{"formula": "tetragonal Sr₂HfNbO₆", "sg": "P4/mmm", "xc": "DFT-PBE", "density [g/cm^3]": 6.532, "avg. NN distance rNN [Å]": 2.213, "length of lattice vector a [Å]": 4.097, "c-axis length [Å]": 8.221, "Nb-site bond length averaged over the 6 nearest neighbours [Å]": 2.043}
{"formula": "monoclinic InGaAlSb₃", "sg": "Cm", "xc": "DFT-PBE", "density [g/cm^3]": 4.963, "avg. NN distance rNN [Å]": 2.722, "length of lattice vector a [Å]": 16.66, "cell length b [Å]": 4.485, "c-axis length [Å]": 10.74, "angle between the a and c axes of the conventional cell [deg]": 105.9}
{"formula": "monoclinic In₄P₃Cl₃", "sg": "Cm", "xc": "DFT-PBE", "density [g/cm^3]": 4.055, "avg. NN distance rNN [Å]": 2.503, "length of lattice vector a [Å]": 14.86, "cell length b [Å]": 4.089, "c-axis length [Å]": 10.12, "angle between the a and c axes of the conventional cell [deg]": 118.7}
{"formula": "trigonal Hf₅S₆Se₄", "sg": "P3̄m1", "case": "P3̄m1 configuration, 40% heteroatomic pairs", "xc": "PBE+D3(BJ)", "density [g/cm^3]": 6.858, "avg. NN distance rNN [Å]": 2.575, "length of lattice vector a [Å]": 3.650, "c-axis length [Å]": 29.39}